Calculated properties

When a (001) slab of Ag16Cd8Si7CS32 in Cm, #8 is calculated with r2SCAN (remark: may be polar), the surface energy is 0.46 J/m2.

When Al8Ge in I4/mmm, #139 is calculated with r2SCAN, the formation energy is 0.07 eV/atom.

When Ge2SiSe6 in C2/c is calculated with r2SCAN+rVV10, the density is 4.48 g/cm³, the energy above competing phases is 51 meV/atom and the cohesive energy is 3.56 eV/atom.

When a (121) slab of spinel CuInSnS4 in Imma, #74 is calculated with r2SCAN+rVV10, the surface energy is 0.63 J/m2.

When Mg8Al in I4/mmm, #139 is calculated with r2SCAN+rVV10, the formation energy is 0.02 eV/atom.

We ran r2SCAN on a (11-3) slab of Cu2P7 in C2/m, #12 (remark: perhaps lowered by a distortion) and found that its surface energy is 0.71 J/m2.

When a (210) slab of ScCu in Pnma, #62 is calculated with r2SCAN, the surface energy is 1.44 J/m2.

We ran r2SCAN on HfOsSi in P-62m, #189 and found that its volume is 15.6 Å³/atom.

We ran r2SCANh on Ti12Sn3O28(CO4) in C2, #5 and found that its calculated band gap with spin-orbit coupling is 3.80 eV, its density is 4.87 g/cm³ and its energy above competing phases is 112 meV/atom.

When ZnAlAsS in R3m, #160 is calculated with HSE06+D3, the net magnetic moment is 0.00 μB/atom.

We ran r2SCAN on the neutral calcium vacancy in CaMg11Pd in C2/m, #12 and found that its change of the net moment by a vacancy is 0.00 μB.

When a (100) slab of PrIrAl4Si2 in P4/mmm, #123 is calculated with r2SCAN, the surface energy is 1.18 J/m2.